First-principles data

At the PBE level, orthorhombic La$_4$N$_2$S$_3$(1 0 0) (Pnnm) (6.8-Å-thick slab) shows an electron affinity χ of 3.19 eV.
According to PBEsol, rhombohedral Be$_3$CdS$_3$Se(11-20) (R3m) (7.2-Å-thick slab) has an electron affinity χ of 3.43 eV.
At the PBE level, an isolated sheet of MoW$_3$P$_4$Br$_4$ (remark: doubtful) shows an electron affinity χ of 2.95 eV.
At the PBE0@PBE level, an isolated sheet of rhombohedral InGaS$_2$ (R3m) (layer count 1) (remark: doubtful) shows an electron affinity χ of 3.57 eV.